DFT results

HSE06 gives the (100) face of orthorhombic HgZn<sub>2</sub>S<sub>2</sub>Te in Imm2 (4.0 Å film) a valence band maximum below the vacuum level of 6.2 eV. HSE06 gives the (001) face of orthorhombic Ag<sub>2</sub>In in Cmcm (7.2 Å film) a work function of 4.3 eV. PBEsol+SOC predicts that CeGaO3 (cerium gallate) in #62 has a total magnetic moment per atom of 0.2 μB per atom. LDA gives the (110) face of tetragonal magnesium boronitride (Mg<sub>3</sub>BN<sub>3</sub>) in P4/mmm (8.7 Å film) (remark: doubtful: it includes the strain energy of another functional's geometry) a surface energy γ of 0.9 J m⁻². HISS predicts that a slab model of the (0001) surface of Mg<sub>2</sub>CuAl (about 13 Å thick (on the ordered crystal's own axes)) (remark: doubtful) has a work function of 2.8 eV. PBEsol predicts that a gallium atom occupying a mercury lattice site (site 2 of 3) in triclinic Ag<sub>4</sub>Hg<sub>3</sub>Sn<sub>2</sub>Se<sub>9</sub> in P1 (1 in 6) has an a of 7.352 angstrom, a b-axis lattice constant of 7.374 angstrom, a c of 10.44 angstrom, a ⟨d<sub>NN</sub>⟩ (dopant site, 4-fold coordination) of 2.466 angstrom and a ΔV/V (per-atom volumes) of -0.754 %. MACE-MPA-0 (machine-learned potential) predicts that an arsenic atom occupying a phosphorus lattice site (site 4 of 4) in orthorhombic In<sub>2</sub>GaP<sub>3</sub> in Pmm2 (1 in 12) has a substitution energy E<sub>sub</sub> of 0.0 eV. vdW-DF3-opt1 predicts that Nb2Pt3 in Immm has a near-Fermi-level density of states (DOS, window half-width ≈ 0.2 eV) of 0.607 states/eV per atom.